Rb2TeS2 in Cmc21, +1% biaxial strain in the (001) plane | DFT-r2SCAN | static k value 8.5
Mo$_{3}$S$_{3}$Se$_{2}$Te in P3m1, no. 156, +1.6% uniaxial strain along [1-100], other dimensions held | HSE06+D3(BJ) | calculated E$_{g}$ 0.00 eV